We ran r2SCAN+rVV10 on the reaction Ru(tmm)(CO)3 → Ru(tmm)(CO)2* + CO (Ru(tmm)(CO)3 = tricarbonyl(trimethylenemethane)ruthenium) at a full inhibitor layer of acetic acid (bound by AcOH + OH* → C2H3O2* + H2O; 3.4 per nm²), less one molecule per cell, on amorphous SiO2 with 4.1 OH/nm² (supercell area of 1.45 nm²) (remark: one patch of a glass that a learned potential made; the slab has a lower form) and found that its Bader charge of the reacting O atom at the transition state is -1.67 e, its Bader charge of the reacting Ru atom at the transition state is 0.85 e and its Bader charge of the reacting C atom at the transition state is 1.17 e.
We ran r2SCAN+rVV10 on the etch step *AlCl + HCl(g) → *AlCl-Cl + H (on 1 O) (HCl splitting its H-Cl bond; once the site has reacted with 1 HCl) on bare α-Al2O3(0001) (1.37 nm² cell) and found that its Bader charge of the reacting O atom at the transition state is -1.65 e, its Bader charge of the reacting Al atom at the transition state is 2.56 e, its Bader charge of the reacting Cl atom at the transition state is -0.57 e and its Bader charge of the reacting H atom at the transition state is 0.48 e.